Simulation summary

When RbCsIBr (space group Imm2, #44) is calculated with r2SCAN+D3(BJ) (remark: doubtful: it includes the strain energy of another functional's geometry), the alloy formation enthalpy from the P-6m2 parent compounds CsRbBr2 and CsRbI2 is 9.395 meV atom⁻¹.